Computed values

At the DFT-HSE06 level, monoclinic Ge1 N8 Si3 Sn2 [Cc] shows an E<sub>mix</sub> (ref. Ge<sub>3</sub>Si<sub>3</sub>N<sub>8</sub> and Sn<sub>3</sub>Si<sub>3</sub>N<sub>8</sub>, both Cc) of -25.66 meV/atom.